{"compound": "BaAl2", "space_group": "I41/amd", "method": "r²SCAN", "calculated band gap [eV]": 0.0}